Calculated properties

Formula	Symmetry	Case	Theory	Result
AgHg2AlSe4	I-42m	-	HSE06	electron effective mass 0.09 m_e
n = 3 Ruddlesden-Popper Ba$_{4}$Pb$_{3}$O$_{10}$	-	-	SOGGA	E$_{f}$ -1.89 eV atom⁻¹
Ca3InO	Pm-3m	at 6 GPa	PBEsol	electron-phonon resistivity at 300 K 44.2 μΩ·cm
tetragonal La$_{3}$RuZn$_{2}$	P4/mmm	-	r2SCAN	a-axis length 3.634 Å; unit-cell edge length c 11.45 Å; mass per unit volume 7.125 g/cm3; mean nearest-neighbor separation 3.145 Å; minimum first-shell distance around Ru 3.094 Å; maximum first-shell Ru–neighbour separation r$_{max}$ 3.094 Å